{"formula": "half-Heusler YNiBi", "sg": "F-43m", "xc": "SevenNet-0 (machine-learned potential)", "volume [Å³ per atom]": 22.9}
{"formula": "hexagonal ReB2", "case": "under 1.5 GPa", "xc": "TPSS", "density of states within about 0.2 eV of the Fermi level [states/eV per atom]": 0.215}
{"formula": "InScNP", "sg": "P3m1, #156", "xc": "LDA", "bulk modulus [GPa]": 98}
{"formula": "Au2HgIn", "sg": "P-6m2, #187", "case": "under 0.5 GPa", "xc": "LDA", "theoretical band gap [eV]": 0.00}